Calculated properties

MnFe4Ni (Amm2, orthorhombic), (010)-oriented surface, film thickness 5.7 Å
functional: LDA
remark: doubtful: it includes the strain energy of another functional's geometry
surface energy: 3.24 J/m²

HfIrCuAl (F-43m, cubic), (110)-oriented surface, film thickness 8.8 Å
functional: vdW-DF-cx
remark: doubtful: it includes the strain energy of another functional's geometry
surface energy: 2.14 J/m²